Simulation summary

CsK2AuO2 (Pnma, orthorhombic); r2SCAN meta-GGA; Cs 5p orbital occupancy per atom 5.9; barycentre of the filled part of the Cs 5p band referenced to the valence band edge Ev -9.04 eV; K 3p orbital occupancy per atom 5.9; barycentre of the filled part of the K 3p band referenced to the valence band edge Ev -13.51 eV; Au 5d orbital occupancy per atom 9.4; barycentre of the filled part of the Au 5d band referenced to the valence band edge Ev -3.35 eV
Ti8FeCu3 (P4/mmm); r2SCAN meta-GGA; Ti 3d orbital occupancy per atom 3.0; titanium 3d band centre (filled states only, Fermi level at zero) -1.41 eV; Fe 3d orbital occupancy per atom 7.0; iron 3d band centre (filled states only, Fermi level at zero) -1.82 eV; Cu 3d orbital occupancy per atom 9.7; copper 3d band centre (filled states only, Fermi level at zero) -3.51 eV
Ba2ZnTeS5 (Cmc21, orthorhombic); r2SCAN+rVV10; Ba 5p orbital occupancy per atom 6.0; barycentre of the filled part of the Ba 5p band referenced to the valence band edge Ev -11.98 eV; Zn 3d orbital occupancy per atom 10; barycentre of the filled part of the Zn 3d band referenced to the valence band edge Ev -5.89 eV; Te 5s orbital occupancy per atom 1.9; barycentre of the filled part of the Te 5s band referenced to the valence band edge Ev -11.24 eV
Sr2IrAu3Ge4 (P-4m2); r2SCAN meta-GGA; Ir 5d orbital occupancy per atom 8.2; iridium 5d band centre (filled states only, Fermi level at zero) -2.62 eV; Au 5d orbital occupancy per atom 9.6; gold 5d band centre (filled states only, Fermi level at zero) -5.41 eV; Ge 4s orbital occupancy per atom 1.6; germanium 4s band centre (filled states only, Fermi level at zero) -8.80 eV
Zr6RuSb2 (P-62m); r2SCAN meta-GGA; Sb 5p orbital occupancy per atom 3.6; antimony 5p band centre (filled states only, Fermi level at zero) -3.60 eV
TlAlSi3O8 (P-1, triclinic); r2SCAN meta-GGA; Si 3p orbital occupancy per atom 0.9; barycentre of the filled part of the Si 3p band referenced to the valence band edge Ev -4.62 eV; O 2p orbital occupancy per atom 5.2; barycentre of the filled part of the O 2p band referenced to the valence band edge Ev -2.72 eV
Rb2PbHgO4 (C2, monoclinic); r2SCAN meta-GGA; Hg 5d orbital occupancy per atom 9.7; barycentre of the filled part of the Hg 5d band referenced to the valence band edge Ev -5.32 eV; O 2p orbital occupancy per atom 5.0; barycentre of the filled part of the O 2p band referenced to the valence band edge Ev -1.56 eV
Sc(SO4)(OH) (C2/c); r2SCAN meta-GGA; Sc 3d orbital occupancy per atom 1.1; barycentre of the filled part of the Sc 3d band referenced to the valence band edge Ev -3.25 eV; H 1s orbital occupancy per atom 0.3; barycentre of the filled part of the H 1s band referenced to the valence band edge Ev -4.81 eV; S 3p orbital occupancy per atom 1.2; barycentre of the filled part of the S 3p band referenced to the valence band edge Ev -6.30 eV
La7Rh4Ir (Cm, monoclinic); r2SCAN meta-GGA; La 5d orbital occupancy per atom 2.1; lanthanum 5d band centre (filled states only, Fermi level at zero) -2.15 eV; La 4f orbital occupancy per atom 0.2; lanthanum 4f band centre (filled states only, Fermi level at zero) -2.09 eV; Rh 4d orbital occupancy per atom 8.4; rhodium 4d band centre (filled states only, Fermi level at zero) -2.39 eV
Cr5Co6Ru (Cmmm, orthorhombic); r2SCAN meta-GGA; Cr 3d orbital occupancy per atom 5.2; chromium 3d band centre (filled states only, Fermi level at zero) -2.08 eV; Co 3d orbital occupancy per atom 7.7; cobalt 3d band centre (filled states only, Fermi level at zero) -2.54 eV; Ru 4d orbital occupancy per atom 7.3; ruthenium 4d band centre (filled states only, Fermi level at zero) -3.45 eV
AgRhTeO6 (P-31c, trigonal); r2SCAN meta-GGA; Te 5p orbital occupancy per atom 1.2; tellurium 5p band centre (filled states only, Fermi level at zero) -6.30 eV; O 2p orbital occupancy per atom 4.9; oxygen 2p band centre (filled states only, Fermi level at zero) -3.72 eV
Y4SiAs2S (P2/m); r2SCAN meta-GGA; Y 4d orbital occupancy per atom 2.0; Si 3p orbital occupancy per atom 3.2; silicon 3p band centre (filled states only, Fermi level at zero) -1.31 eV; As 4s orbital occupancy per atom 1.5; arsenic 4s band centre (filled states only, Fermi level at zero) -10.58 eV; As 4p orbital occupancy per atom 4.0